First-principles data

When Ca5VO6 in No. 12 is calculated with DFT-r2SCAN (remark: not the ground state), the largest spin moment on one atom is 2.408 μB.
We ran r2SCAN+rVV10 on KH4MnO2Cl3 in No. 2 and found that its largest spin moment on one atom is 4.402 μB.
When a 2D form of MoTlOI4 in No. 5 (2 ML) is calculated with r2SCAN+rVV10 (remark: not the ground state), the largest spin moment on one atom is 0.476 μB.
We ran PBEsol+U on K2LiCrF6 in No. 225 and found that its largest spin moment on one atom is 2.865 μB.
When a BaOsFeO6(11-20) slab in No. 149 (10.2 Å thick layer) is calculated with DFT-HSE06 (remark: doubtful), the largest spin moment on one atom is 4.065 μB.
When Mn2InTaO6 in No. 146 is calculated with r2SCAN+rVV10, the largest spin moment on one atom is 4.305 μB.
We ran DFT-PBEsol on a KGdS2(11-20) slab in No. 166 (6.1 Å thick layer) and found that its largest spin moment on one atom is 6.772 μB.
We ran r2SCAN+rVV10 on a neutral fluorine vacancy defect (Vac_F) in Na3MoO3F3 in No. 146 (30-site supercell) (remark: doubtful: the result may have an error that comes from the set-up or the analysis) and found that its largest spin moment on one atom is 0.339 μB.
We ran DFT-HSE06 on KRhF6 in R-3m and found that its largest spin moment on one atom is 1.354 μB.
We ran DFT-PBEsol on ZnMnAsO in No. 129 and found that its largest spin moment on one atom is 3.526 μB.
When the (001) surface of CrSbS3 in Pnma (18.8 Å film) is calculated with DFT (LDA), the largest spin moment on one atom is 3.272 μB.
We ran DFT-HSE06 on an orthorhombic BiFeO3(100) slab (11.1 Å thick layer) (remark: not the ground state; doubtful: the result may have an error that comes from the set-up or the analysis) and found that its largest spin moment on one atom is 4.181 μB.
When a 2D form of CuSO4 is calculated with WC, the largest spin moment on one atom is 0.000 μB.
When a NaPrO2(001) slab in No. 141 (5.4 Å thick layer) is calculated with r2SCAN+SOC, the largest spin moment on one atom is 1.852 μB and the largest orbital moment on one atom, in size is 0.239 μB.
When calcium replacing tantalum (Ca_Ta) in M'-type YTaO4 (1 out of 4) is calculated with DFT-r2SCAN (remark: doubtful), the largest spin moment on one atom is 0.762 μB.
We ran DFT-r2SCAN on a neutral O vacancy (next to 1 Ir) in K2IrO4 in C2/m (28-atom cell) (remark: doubtful: differences from other cells or methods may come from unequal k-meshes, smearings or other settings) and found that its largest spin moment on one atom is 0.659 μB.